Calculated properties

Crystal, Space group, Case, Theory, Remark, Result
MoSeTe, "Pm, No. 6", -1.5% equibiaxial strain in (001), revTPSS, -, "near-Fermi-level density of states (DOS, window half-width ≈ 0.4 eV) 0.303 states/eV per atom"
NaLaNiCuAs2, P-6m2, -0.8% biaxial strain in the (0001) plane, r2SCAN+SOC, -, "near-Fermi-level density of states (DOS, window half-width ≈ 0.4 eV) 0.478 states/eV per atom"
Ti2Se3Te, P-6m2, -1.2% uniaxial strain along [0001], LDA, -, "near-Fermi-level density of states (DOS, window half-width ≈ 0.4 eV) 0.675 states/eV per atom"
mu-phase Ta7Fe6, -, -, r2SCAN, -, "near-Fermi-level density of states (DOS, window half-width ≈ 0.4 eV) 0.835 states/eV per atom; spin polarization near the Fermi level 4.09 %; maximum local spin moment 1.911 Bohr magnetons"
V10NbW, "P2/m, No. 10", -, PBEsol, -, "near-Fermi-level density of states (DOS, window half-width ≈ 0.4 eV) 1.466 states/eV per atom; total energy with respect to the C2/m-ordered phase -1.434 meV atom⁻¹"
Ti4CoNi3Si4, "Pm, No. 6", uniaxially strained by -3% along [010], PBEsol, -, "near-Fermi-level density of states (DOS, window half-width ≈ 0.4 eV) 0.627 states/eV per atom; ΔE vs. the undeformed cell 6.673 meV atom⁻¹; stress along the uniaxial loading direction (positive for tension) -5.234 GPa"
Sc2FeZn4Ge2, "I4/mmm, No. 139", "spin-polarized, FM", LDA, -, "near-Fermi-level density of states (DOS, window half-width ≈ 0.4 eV) 0.509 states/eV per atom; spin polarization near the Fermi level -33.00 %; maximum local spin moment 2.354 Bohr magnetons"
Ba2CoOsO6, P4/mmm, P4/mmm order with 33% unlike pairs, PBEsol+SOC, -, "near-Fermi-level density of states (DOS, window half-width ≈ 0.4 eV) 0.600 states/eV per atom; maximum local spin moment 2.261 Bohr magnetons; maximum absolute local orbital moment 0.092 Bohr magnetons; total energy with respect to the Fm-3m-ordered phase 33.45 meV atom⁻¹"
U4Te3O4, "I4/mmm, No. 139", uniaxially strained by +1.5% along [001], HSE06, doubtful, "near-Fermi-level density of states (DOS, window half-width ≈ 0.4 eV) 0.472 states/eV per atom; spin polarization near the Fermi level 97.04 %"
Ag2Sn3Pb, "Pn-3m, No. 224", lattice fixed to that of Cu2Sn3Pb, SCAN+rVV10, doubtful, "near-Fermi-level density of states (DOS, window half-width ≈ 0.4 eV) 0.504 states/eV per atom"
V2W2S7Te, "P3m1, No. 156", lattice fixed to that of Nb2W2S7Te, rev-vdW-DF2, -, "near-Fermi-level density of states (DOS, window half-width ≈ 0.4 eV) 0.317 states/eV per atom; spin polarization near the Fermi level -23.74 %; maximum local spin moment 0.762 Bohr magnetons"
CaZn7O12, "Im-3, No. 204", +3% equibiaxial strain in (001), vdW-DF2, -, "near-Fermi-level density of states (DOS, window half-width ≈ 0.4 eV) 0.879 states/eV per atom"
W18O49, P2/m, -0.75% biaxial strain in the (001) plane, optB86b-vdW, -, "near-Fermi-level density of states (DOS, window half-width ≈ 0.4 eV) 0.188 states/eV per atom"
Ba3Sc2ZrO9, P-3m1, -, PBEsol, -, "near-Fermi-level density of states (DOS, window half-width ≈ 0.4 eV) 0.804 states/eV per atom"
Nb6C5N, P-31m, -, rSCAN, -, "near-Fermi-level density of states (DOS, window half-width ≈ 0.4 eV) 0.406 states/eV per atom"
Pb4N2Se, Cmcm, -, LDA, -, "near-Fermi-level density of states (DOS, window half-width ≈ 0.4 eV) 0.170 states/eV per atom"